Calculated properties

formula; symmetry; system; method; remark; result
CdAlGe3Si3AsS; R3m; -; r2SCAN meta-GGA; -; atomic volume 22.4 Å3/atom
Cu3Ga; #221; (110) facet; r2SCAN meta-GGA; -; surface formation energy 1.48 J/m²
ScTaCN; #123; -; r2SCAN meta-GGA; -; bulk modulus K 277 GPa
SrB2O4; P63/mcm; -; HSE06 hybrid DFT; -; theoretical direct gap Eg^dir 5.76 eV
ZnTiN2; Pna21; -; r2SCAN meta-GGA; without LO-TO splitting; highest-frequency Γ mode without LO–TO splitting 771 cm^-1
KBaBiHgO6; #216; -; r2SCAN meta-GGA; -; enthalpy of formation -1.18 eV per atom
Co5CdIn10; #6; -; r²SCAN+DMFT at 600 K with a fixed double counting, paramagnetic, with an assumed rate for phonons; with mostly assumed scattering; DMFT resistivity at 600 K 163 μΩ·cm
Ta2PbC; P63/mmc; -; r2SCAN meta-GGA; -; enthalpy of formation -0.23 eV per atom